DFT results

crystal & system & method & remark & core-level C 1s binding-energy shift (relative to C bonded to H, O and C in gaseous MeCHO) [eV] \\
\hline
TMS-functionalized α-cristobalite SiO2(101) with 2.4 O-TMS and 2.4 OH per nm² & C atom (in C2H4O; bonded to H, O and C, and to C of the surface) of reacted MeCHO (turned into C3H7O (with CH3 from the slab, on Si)), θ = 0.61 nm⁻² & HSE06 ΔSCF on r²SCAN+rVV10 geometries & not checked against measurements; one of several forms of this termination; other products may be lower & -2.48 \\